Simulation summary

Q: What does LDA give for RhCuAl4 in I422 (remark: doubtful: it includes the strain energy of another functional's geometry)?
A: The heat of formation is -0.45 eV per atom.

Task: estimate the LDA result for ordered Sn1.75Ge0.25SiC in Cm.
Answer: density of states N(E) averaged over approximately E_F ± 0.4 eV 0.339 states/eV per atom

Task: estimate the LDA result for a bismuth-for-tin substitution in TiSn2Se6 in P-3m1 (sublattice concentration 1/8) (remark: doubtful).
Answer: total spin magnetic moment of the cell 0.003 μ_B and highest spin magnetic moment among all atomic sites 0.000 μ_B

Task: estimate the PBEsol result for the lanthanum lutetium oxide(11-20) surface in P3m1 (7.5 Å thin film).
Answer: VBM depth below vacuum 4.22 eV